crystal	system	method	remark	result
SiH2 adsorbed on Rh(111)	-	rev-vdW-DF2	this method missed its lab check; a bond is so stretched that an adsorbate may be little more than its pieces; some starts fell apart, so it may be short-lived	formation energy w.r.t. SiH₄(g) + H₂(g) -1.78 eV
Cu (fcc) sigma-9 (221)[11̄0] symmetric tilt boundary containing Mg	area per solute atom of 0.77 nm²	r2SCAN meta-GGA	not checked against measurements	E_seg^FS (substitutional site in bulk Cu → most stable site on either fracture surface, negative = bound) -0.76 eV